{"compound": "ZrCl₄ adsorbate on a clean amorphous HfO₂ substrate", "system": "adsorbed as the whole molecule, 0.84 per square nanometre", "method": "r²SCAN+rVV10", "remark": "partly dissociated, with a bond stretched by over 18%; one small patch, and a learned potential made the glass; at best metastable, as a reacted form is lower in r2SCAN+rVV10", "d_min(Cl_ads-Hf_surf) [Å]": 2.44, "d_min(Zr_ads-O_surf) [Å]": 2.04, "largest adsorption-induced change in Zr-Cl bond length [Å]": 0.523}